1. hydrogenated amorphous silicon (a-Si:H) containing 10% hydrogen (H₁₂Si₁₀₈ supercell), reaction Si-Si + CH3OH → Si-OCH3 + H-Si of one molecule with one Si-Si bond, at one 2.43 Å bond picked for a low product, with the attacked Si bonded to 4 Si, and the leaving Si to 4 Si at angles of 62°, 91° and 119° to the bond: r2SCAN on r2SCAN+rVV10 geometries (remark: not checked against measurements; a learned potential made the glass; some cells of the glass have a lower form) energy of the molecular precursor state relative to the gas-phase molecule plus the empty glass 1.91 eV
2. amorphous SiCN:H with a hydrogen content of 21 at.% (simulation cell Si₄₆N₃₂C₂₆H₂₈), reaction Si-H + H2 → Si-H + H2 of one molecule with one Si-H bond, scission of one typical 1.49 Å bond, first shell of attacked Si: 1 H + 2 N + 1 C, of departing H: 1 Si: PBE0-D3(BJ) on r2SCAN+rVV10 geometries (remark: not checked against measurements; the glass is a bond-switching model; this glass's gap and easiest reactions may be those of defects) energy of the molecular precursor state relative to the gas-phase molecule plus the empty glass -0.17 eV
3. amorphous Al₂SiO₅ network, reaction Al-O + HBr → Al-Br + H-O of one molecule with one Al-O bond, at one 1.92 Å bond selected for low transition-state and product energies, attacked Al coordinated by 5 O, leaving O by 3 Al, Al–O–Al angles of 124° and 127° to the breaking bond: r2SCAN+rVV10 (remark: not checked against measurements; a learned potential made the glass; the search is unsure in glasses with a metal) energy of the molecular precursor state relative to the gas-phase molecule plus the empty glass -0.62 eV